Computed values

Compound	Symmetry	System	Method	Remark	Result
HfTi3O8	C222	at 12 GPa	PET-MAD-S 1.6 (machine-learned potential)	-	V/N 11.3 Å^3/atom
CGe₃	C2/m, monoclinic	biaxial ε_∥ = -1%, (010) plane	SevenNet-0 (machine-learned potential)	-	E_strain 0.806 meV atom⁻¹; mean in-plane normal stress in the tension-positive convention -0.765 GPa
ordered PdGe₀.₂₅Si₀.₇₅	Pm, monoclinic	-	DFT-PBEsol	-	average distance from the Pd site to its 10 nearest neighbors 2.671 Å
lanthanum aluminum oxide LaAl₃O₆	R3, rhombohedral	-	DFT-PBE	-	conduction-band effective mass 0.40 m_e
strontium titanium chromium oxide Sr₂TiCrO₆	P4/mmm, tetragonal	-	DFT-r2SCAN	doubtful: it includes the strain energy of another functional's geometry	E_f -3.06 eV/atom
intermetallic Pt₃Pd₅	Cmm2, orthorhombic	biaxial ε_∥ = +1%, (001) plane	EAM (force field)	-	V/N 14.8 Å^3/atom
intermetallic NiAu	C2/m, monoclinic	-	DFT-PBE	-	V/N 14.3 Å^3/atom
PdNiSi2	P21	-1.5% uniaxial strain along [001]	DFT (LDA)	-	V/N 12.3 Å^3/atom